Crystal  Case  Functional  ¹³C Fermi contact term a [MHz]  ¹³C anisotropic hyperfine parameter b (A∥ = a + 2b) [MHz]  N↑ − N↓ in the atom's Voronoi cell [electrons]
4H-SiC  complex of antisite Si on the C sublattice and a vanadium dopant on a Si site, 4H polytype, charge 0, spin 1/2, on the quasi-cubic site of C and the quasi-cubic site of Si, about C1 symmetry, nucleus: C with 3 Si at 1.86 to 1.90 Å and 1 V at 1.90 Å, 1.9 Å from the atom with the most spin  PBEsol on HSE06 geometries  -11.6  -1.02  -0.018